Calculated properties

1. BaRhCoP2 [I-4m2, no. 119], on the lattice of BaRhCoAs2: r²SCAN (remark: without LO-TO splitting) highest optical phonon frequency at Γ 363 cm-1
2. ordered Ga0.75Al0.25P0.5Sb0.5 [Cmm2, no. 35], +3% uniaxial strain along [001]: rVV10+SOC (remark: without LO-TO splitting) highest optical phonon frequency at Γ 360 cm-1
3. Sb2AsS2 [C2/m], at 3 GPa: r2SCAN+D3(BJ) (remark: without LO-TO splitting) highest optical phonon frequency at Γ 335 cm-1
4. MgZn2As2 [P-3m1, no. 164], on the lattice of MgZn2P2: r²SCAN (remark: without LO-TO splitting) highest optical phonon frequency at Γ 271 cm-1
5. Sc2YAl2N5 [R3m, no. 160]: r²SCAN (remark: without LO-TO splitting) highest optical phonon frequency at Γ 720 cm-1
6. ordered MgSe0.75Te0.25 [R3m, no. 160]: r²SCAN (remark: without LO-TO splitting) highest optical phonon frequency at Γ 327 cm-1
7. WHf3Se8 [P-6m2, no. 187], on the lattice of WHf3S8: rVV10 (remark: without LO-TO splitting) highest optical phonon frequency at Γ 268 cm-1
8. Li2CaTiO4 [I-42m, no. 121]: r²SCAN (remark: without LO-TO splitting) highest optical phonon frequency at Γ 723 cm-1
9. TiTa2Mo3 [P4/mmm, no. 123]: optPBE-vdW (remark: without LO-TO splitting) highest optical phonon frequency at Γ 261 cm-1
10. V8Pd [I4/mmm, no. 139], at 4.5 GPa: MEAM (force field) (remark: without LO-TO splitting) highest optical phonon frequency at Γ 273 cm-1
11. LiCuAl2Se4 [I-4]: LDA (remark: without LO-TO splitting) highest optical phonon frequency at Γ 394 cm-1
12. NaSbSe2 [R-3m, no. 166], +0.75% biaxial strain in the (11-20) plane: Hartree-Fock (remark: without LO-TO splitting) highest optical phonon frequency at Γ 204 cm-1
13. Ta3Ge5As [C2]: PET-MAD-S 1.6 (machine-learned potential) (remark: without LO-TO splitting) highest optical phonon frequency at Γ 244 cm-1
14. C15 NbCr2 [Fd-3m, no. 227], -0.8% uniaxial strain along [001]: PET-OMat-S (machine-learned potential) (remark: without LO-TO splitting) highest optical phonon frequency at Γ 392 cm-1
15. PtIrNi2Al4 [Pmm2, no. 25]: GGA-PBEsol (remark: without LO-TO splitting) highest optical phonon frequency at Γ 353 cm-1
16. Ba2CaGeTe4 [P2/m]: r²SCAN (remark: without LO-TO splitting) highest optical phonon frequency at Γ 180 cm-1